First-principles data

When an O atom (neighbours Ga at 1.82 Å (which has 4 O), Zn at 1.98 Å (5 O), In at 2.26 Å (6 O), Zn at 2.29 Å (4 O); 3.9 Å from the defect) at interstitial H (charge -1; as H on metal; nearest metals Ga at 1.6 Å, Zn at 1.8 Å, Zn at 2.9 Å, Ga at 3.1 Å and Zn at 3.5 Å) in InGaZnO4 in the amorphous phase is calculated with r²SCAN (remark: such values missed their lab check; a learned potential made the glass; usually not the lowest form at this charge; includes a lasting rearrangement of the glass; the sign means little, as η is near 1), the ¹⁷O quadrupolar coupling constant C_Q is -3.35 MHz and the electric field gradient asymmetry parameter is 0.91.